PPbF7 (P-1); r2SCAN+rVV10 (remark: doubtful); hole mass (harmonic mean over directions): 3.533 m_e
monoclinic Co3PtNi2 (P2/m); EAM (force field); volume: 11.5 Å³/atom
tetragonal AuZrP2 (P4/nmm), at the lattice parameters of CuZrP2; r²SCAN; density of states within about 0.2 eV of the Fermi level: 0.324 states/eV per atom
tetragonal ErTiSi (P4/nmm), +1.6% (110) biaxial strain; MACE-MPA-0 (machine-learned potential); energy relative to the unstrained cell: 7.866 meV/atom; mean in-plane stress, positive in tension: 3.790 GPa
monoclinic ScSb3S3Te3 (Pm); r2SCAN+D3(BJ); density: 5.106 g/cm³; mean distance to the nearest neighbour: 2.661 Å; lattice constant a: 7.058 Å; lattice constant b: 4.041 Å; lattice constant c: 10.46 Å; β of the conventional cell: 104.1 °
tetragonal Sr2Ni4Si3 (I-4m2); r²SCAN; spin polarisation near the Fermi level: -11.95 %; largest spin moment on one atom: 0.485 μB
C10H8Br2F2Sb2Pt (P-1), +1% biaxial strain in the (100) plane; rVV10; volume: 13.8 Å³/atom
changchengite (IrBiS), uniaxial strain ε = -2.4% along [001]; HSE; density: 12.58 g/cm³; mean distance to the nearest neighbour: 2.478 Å; shortest distance from S to its first shell of neighbours: 2.415 Å; longest distance from S to its first shell of neighbours: 2.603 Å; mean transverse strain: 0.503 %; vs experimental value: unstrained IrBiS (pyrite type, P213): density 12.41 g/cm³ (298 K, ordered, X-ray density)
hexagonal HfPdSb (P-62m), -0.5% (0001) biaxial strain; LAK; density of states within about 0.2 eV of the Fermi level: 0.741 states/eV per atom
BaMgAg2Ta2O8 (P-3); N12; elastic constant C33: 117.0 GPa; elastic constant C44: 29.88 GPa; Poisson's ratio (Hill average): 0.347; longitudinal speed of sound in a polycrystal: 4.140 km/s; transverse speed of sound in a polycrystal: 2.002 km/s; elastic Debye temperature: 275.2 K
tetragonal TaCu5 (P4/mmm); HSE; density of states within about 0.2 eV of the Fermi level: 0.379 states/eV per atom
rhombohedral LiBi2NbO6 (R3), ordered R3 structure with 71% unlike-atom pairs; HSE12s (remark: doubtful: a label or description may not fit the structure that was computed); calculated band gap: 4.22 eV
monoclinic Ca2Sn3O8 (C2/m); r²SCAN; bulk modulus: 122 GPa
monoclinic Cr2Ta2C3 (C2/m); HSE03; volume: 10.7 Å³/atom
CsVSb (P4/nmm); PBEsol+DMFT; largest lasting moment of a d shell in the paramagnet: 1.297 μB; largest instantaneous moment of a d shell: 2.289 μB; mass enhancement of the quasiparticles: 2.438
TiAgAl3 (P3m1); r²SCAN; volume: 18.0 Å³/atom
hexagonal Ni3Au (P6_3/mmc), at the lattice parameters of Ni3In; r²SCAN; density of states within about 0.2 eV of the Fermi level: 1.164 states/eV per atom; spin polarisation near the Fermi level: -73.02 %; shear modulus (Hill average): 45.40 GPa; Young's modulus (Hill average): 124.5 GPa; elastic constant C11: 202.0 GPa; elastic constant C12: 142.8 GPa
triclinic AuGaClBr3 (P1); PET-OMAD-S (machine-learned potential); shear modulus (Hill average): 1.95 GPa; Young's modulus (Hill average): 4.74 GPa; Poisson's ratio (Hill average): 0.217; longitudinal speed of sound in a polycrystal: 1.108 km/s; transverse speed of sound in a polycrystal: 0.666 km/s; elastic Debye temperature: 67.60 K
trigonal ordered AlP0.375Sb0.625 (P3m1), at the lattice parameters of Ga8P3Sb5; HSE12s; calculated band gap: 0.64 eV
W4Mo3 (I4/mmm), -1% uniaxial strain along [110]; PBEsol+DMFT; largest lasting moment of a d shell in the paramagnet: 0.054 μB; largest instantaneous moment of a d shell: 1.731 μB; mass enhancement of the quasiparticles: 1.044
rhombohedral CoPd5 (R32), at p = 12 GPa; GGA-PBEsol; net moment: 0.64 μB/atom
V3Te2Se4 (Cm), +2% uniaxial strain along [010]; optB88-vdW; density of states within about 0.2 eV of the Fermi level: 0.559 states/eV per atom
orthorhombic Ta2CuCo3Ni2 (Cmmm); GGA-PBEsol; energy of formation: -0.26 eV/atom
tetragonal MnRu3Al2 (P4/mmm); SevenNet-l3i5 (machine-learned potential) (remark: not the ground state); volume: 13.4 Å³/atom